Calculated properties

Mg2Zn3SSe4 (Cm, #8), (010) slab, 4.0 Å thick layer by r²SCAN → calculated band gap 3.3 eV
Ga2PbBr6 (R3, #146) by DD-r2SCANH → calculated band gap 4.3 eV